Computed values

We ran r²SCAN on a neutral barium vacancy (Vac(Ba)) in BaTiV2O8 (C2/m) (48 atoms/cell) and found that its net spin moment of the cell is 2 μB and its largest spin moment on one atom is 0.152 μB.
We ran r²SCAN on a neutral potassium vacancy (V(K)) in KYO2 (P63/mmc) (32 atoms/cell) and found that its net spin moment of the cell is 1 μB and its largest spin moment on one atom is 0.086 μB.
When P substituting for O (6-fold site) in Ca6SnO8 (Fm-3m) (1 in 16) is calculated with PBEsol, the net spin moment of the cell is 0.999 μB and the largest spin moment on one atom is 0.311 μB.
We ran TASK on a nitrogen atom occupying an oxygen lattice site (N(O)) (next to 2 Al, 1 Fe and 1 Mg) in MgFeAlO4 (Imma) (1 out of 16) and found that its net spin moment of the cell is 1 μB and its largest spin moment on one atom is 4.181 μB.